Simulation summary

half-Heusler HfPtGe [F-43m] by PET-MAD-S 1.6 (machine-learned potential) (remark: without LO-TO splitting) → maximum zone-center phonon frequency (no LO-TO splitting) 190 cm⁻¹